Task: estimate the HLE17 result for Ca2BiSbO6 in R-3.
Answer: strong-absorption onset (α = 10 μm⁻¹) 3.367 eV, reflectivity R(λ = 589 nm) 13.77 %, refractive index at a wavelength of 589 nm 2.180, extinction coefficient at 589 nm 0.000, refractive index at a wavelength of 193 nm 2.027 and extinction coefficient at 193 nm 0.969

Task: estimate the LDA (VWN) result for Nb6MnMg in Pm-3 (uniaxial [111] strain of -1.6%).
Answer: calculated band gap 0.00 eV

Task: estimate the r²SCAN result for RuNi2Ge4 in R-3m.
Answer: cell volume per atom 14.9 Å³/atom

Q: What does TPSS give for In6WO12 in R-3 (+3.6% axial strain along [0001] at fixed cross-section)?
A: The calculated min. direct gap is 1.909 eV.

Q: What does LDA give for Ge4SeTe3 in Pm (-0.8% uniaxial strain along [100])?
A: The strain energy per atom is 0.386 meV per atom and the axial stress under uniaxial loading (tensile positive) is -0.504 GPa.

Q: What does OFR2 give for MoMnIrGe in F-43m (remark: doubtful)?
A: The density of states N(E) averaged over approximately EF ± 0.2 eV is 0.312 states/eV per atom, the mean Fermi velocity ⟨vF⟩ is 3.487 10⁵ m/s, the spin polarisation near the Fermi level is 56.43 % and the maximum atom-resolved spin moment is 2.743 Bohr magnetons.

Task: estimate the HLE17 result for TiMo2S4Te2 in P3m1.
Answer: calculated band gap 0.00 eV

Q: What does PET-OMat-S (machine-learned potential) give for Sc2HfZr3Zn6 in I4mm?
A: The cell volume per atom is 18.5 Å³/atom.

Task: estimate the EAM (force field) result for Pd3Pt2Ni3 in R3m (under 12 GPa pressure).
Answer: cell volume per atom 12.7 Å³/atom

Task: estimate the r2SCAN+D3(BJ) result for SnSe2 in P-3m1 (keeping the SnS2 lattice) (remark: without LO-TO splitting).
Answer: highest phonon wavenumber at q = 0 (without LO–TO splitting) 274 1/cm

Q: What does SevenNet-l3i5 (machine-learned potential) give for Pt5Cu7 in Cmmm (keeping the Ni5Cu7 lattice)?
A: The incompressibility is 404 GPa.

Task: estimate the GGA-PBEsol result for YFeIn in C2/m (under 6 GPa pressure).
Answer: magnetic moment 0.13 μ_B/atom

Task: estimate the rVV10 result for CH4 in I-43m (remark: doubtful: two programs disagree under rVV10).
Answer: cell volume per atom 9.0 Å³/atom

Task: estimate the r²SCAN result for Tl4CdHgSi2S8 in P-42m (remark: doubtful).
Answer: extinction coefficient at 589 nm 0.076

Task: estimate the PET-OMat-S (machine-learned potential) result for Fe3PtPd2Ni2 in Amm2.
Answer: incompressibility 158 GPa

Task: estimate the WC result for HgInGa4Se8 in P-42m ((001) biaxial strain, ε = -0.5%).
Answer: calculated band gap 0.00 eV

Task: estimate the HSE06@PBE result for Sr2GaTaO6 in I4/m.
Answer: calculated min. direct gap 6.020 eV

Task: estimate the r²SCAN result for AcRuCoO6 in P312.
Answer: cell volume per atom 13.1 Å³/atom

Task: estimate the r2SCAN+rVV10 result for Fe2WCSn in P4/mmm ((001) biaxial strain, ε = -2%).
Answer: density of states N(E) averaged over approximately EF ± 0.2 eV 0.525 states/eV per atom, spin polarisation near the Fermi level -64.73 %, maximum atom-resolved spin moment 2.134 Bohr magnetons, orbital magnetic moment of the most magnetic element 0.073 Bohr magnetons, strain energy per atom 16.14 meV per atom and average of the two in-plane principal stresses (tension taken as positive) -10.15 GPa

Q: What does MACE-MPA-0 (machine-learned potential) give for Ti2Ru4Ni2B in I4/mmm?
A: The GH is 76.71 GPa, the E_VRH is 206.2 GPa, the elastic constant C11 is 362.3 GPa, the elastic constant C12 is 156.8 GPa, the elastic constant C13 is 166.1 GPa and the elastic constant C33 is 288.6 GPa.

Q: What does PET-OMat-S+D3(BJ) (machine-learned potential) give for Sn3Si3N8 in C2?
A: The GH is 74.76 GPa, the E_VRH is 196.1 GPa, the Poisson's ratio (Voigt–Reuss–Hill average) is 0.312, the empirically estimated Vickers hardness is 11.29 GPa, the polycrystalline longitudinal sound velocity is 7.126 km/s and the transverse sound velocity vt of the polycrystalline aggregate is 3.727 km/s.

Task: estimate the GGA-PBEsol result for RuPb2 in P4/mmm.
Answer: ΔHf 0.29 eV atom⁻¹

Q: What does r2SCAN+rVV10 give for TaNbRu2Co2 in Imm2?
A: The ΔHf is -0.05 eV atom⁻¹.

Task: estimate the r2SCAN+D3(BJ)-ATM result for Sr2RuZnO6 in I4/m.
Answer: magnetic moment 0.20 μ_B/atom